| Compound | Symmetry | Theory | Remark | Result |
|---|---|---|---|---|
| MoIr2 | Cmcm | r2SCAN+rVV10 | - | computed E$_{g}$ 0.00 eV |
| zirconium disulphide | R-3m | r2SCAN+rVV10 | - | volume 23.4 Å^3/atom |
| HgBe$_{4}$STe$_{4}$ | R3m | PET-MAD-S 1.6 (machine-learned potential) | - | ΔE$_{f}$ -0.43 eV per atom |
| VPd$_{2}$Ag | P4/mmm | GGA-PBEsol | - | volume 14.6 Å^3/atom |
| LiIBr2 | R-3m | r²SCAN | doubtful | ε$_{∞}$ (isotropic average) 4.443; n$_{∞}$ (orientational average) 2.108 |
| Pb$_{7}$Ge$_{4}$Si | P3m1 | r²SCAN | without LO-TO splitting | highest Γ-point phonon frequency 306 cm^-1 |
| CsLiTe | P4/nmm | GW (G0W0@PBE) | - | computed E$_{g}$ 3.49 eV |
| NaLi$_{2}$AgI$_{4}$ | I-42m | LDA | - | ΔE$_{f}$ -1.21 eV per atom |